Calculated properties

Pd3Te2Se2 (Cm, No. 8) by SCAN+rVV10 (remark: doubtful: it includes the strain energy of another functional's geometry) -> energy of mixing from Pd3Te4 and Pd3Se4 in the R-3m structure 0.437 meV/atom